Calculations on TiRh5Ga4(1 1 0) surface [P4/mmm, tetragonal] (6.2 Å thick film) with PBEsol yield a near-Fermi-level density of states (DOS, window half-width ≈ 0.2 eV) of 0.625 states/eV per atom.
Calculations on Ti8Zn(1 0 0) surface [I4/mmm, tetragonal] (8.6 Å thick film) with PBEsol yield a near-Fermi-level density of states (DOS, window half-width ≈ 0.2 eV) of 1.433 states/eV per atom.